First-principles data

Calculations on Mg-substituted ZrSi2(021) (Si-terminated, one Si → Mg, site depth 5.3 Å) (cell axes ordered c < a < b) with r2SCAN+rVV10 on rescaled rev-vdW-DF2 geometries (remark: the same calculation in rev-vdW-DF2 missed its lab check on pure metals) yield an E_sub (Mg replacing Si, solid Mg and Si as references) of 1.28 eV. With r2SCAN+rVV10 on rescaled rev-vdW-DF2 geometries, we obtain for Ga_Si in TiSi(210) (Si/Ti-terminated, site depth 0.7 Å) (in the b < c < a setting) (remark: the same calculation in rev-vdW-DF2 missed its lab check on pure metals) a formation energy of substitutional Ga at the Si site relative to GaH3(g) − 3/2 H2(g) and Si(s) of -0.94 eV and a ΔE_seg (this site minus the equivalent site at 5.0 Å depth) of 0.05 eV. With RPBE on rescaled rev-vdW-DF2 geometries, we obtain for Ti in place of one Mo atom 0.7 Å below the Mo(111) surface (remark: the same calculation in rev-vdW-DF2 missed its lab check on pure metals) an E_sub (Ti replacing Mo, solid Ti and Mo as references) of -0.39 eV and a ΔE_seg (this site minus the equivalent site at 5.2 Å depth) of 0.13 eV. With rev-vdW-DF2, we obtain for Ga in place of one N atom in the top plane of the TiN(100) surface (Ga relaxes off the site) (remark: this method missed its lab check on pure metals; run without spin, though it may be magnetic) an E_sub(Ga_N) with μ_Ga = E(GaH3, g) − 3/2 E(H2) and μ_N = E(NH3, g) − 3/2 E(H2) of 0.70 eV and a ΔE_seg (this site minus the equivalent site at 4.3 Å depth) of -4.46 eV. With RPBE on r2SCAN geometries, we obtain for Hf substituting for Ta in amorphous Ta50C25N25 (site-averaged) (remark: not checked against measurements; a learned potential made the glass) an energy of substitution with Hf and Ta chemical potentials taken from the bulk elements of -0.50 eV. With rev-vdW-DF2, we obtain for Mo in place of one Al atom 2.9 Å below the Al-terminated NiAl(100) surface (remark: this method missed its lab check on pure metals; the clean slab may be magnetic) an E_sub (Mo replacing Al, solid Mo and Al as references) of 2.16 eV. Calculations on Rh in place of one Co atom in the top plane of the Co/Si-terminated CoSi2(110) surface with rev-vdW-DF2 (remark: this method missed its lab check on pure metals) yield a Rh_Co defect formation energy (μ_Rh from solid Rh, μ_Co from ferromagnetic bulk Co) of -0.75 eV and a ΔE_seg (this site minus the equivalent site at 3.8 Å depth) of -0.79 eV. Calculations on Ti substituting for Zr in amorphous Cu50Zr50 (site-averaged) with r²SCAN (remark: not checked against measurements; a learned potential made the glass; only 1 site gave a value) yield an energy of substitution with Ti and Zr chemical potentials taken from the bulk elements of 0.20 eV. With BEEF-vdW on rescaled rev-vdW-DF2 geometries, we obtain for one H atom in Ru(10-11) (substitutional site, top surface layer) (H relaxed to one side of the vacancy, including the energy of vacancy formation) (remark: the same calculation in rev-vdW-DF2 missed its lab check on pure metals) an E_subst(H_Ru) relative to ½ H2(g) and Ru(s) of 0.58 eV and a ΔE_seg (this site minus the equivalent site at 4.4 Å depth) of -2.09 eV. Calculations on a single Mo-for-Ta substitution 0.6 Å deep in the N-terminated ε-TaN(10-11) slab with BEEF-vdW on rescaled rev-vdW-DF2 geometries (remark: the same calculation in rev-vdW-DF2 missed its lab check on pure metals) yield an E_sub (Mo replacing Ta, solid Mo and Ta as references) of 1.00 eV and a ΔE_seg (this site minus the equivalent site at 3.7 Å depth) of -1.00 eV. With RPBE on rescaled rev-vdW-DF2 geometries, we obtain for Nb in place of one Si atom 0.4 Å below the Sc-terminated ScSi(010) surface (axes c < a < b) (remark: the same calculation in rev-vdW-DF2 missed its lab check on pure metals) an E_sub (Nb replacing Si, solid Nb and Si as references) of 3.16 eV and a ΔE_seg (this site minus the equivalent site at 5.4 Å depth) of -0.35 eV. Calculations on substitutional Sc at a lattice site 4.6 Å below the stepped Ir(211) surface with r2SCAN+rVV10 on rescaled rev-vdW-DF2 geometries (remark: the same calculation in rev-vdW-DF2 missed its lab check on pure metals) yield an E_sub (Sc replacing Ir, solid Sc and Ir as references) of -2.09 eV.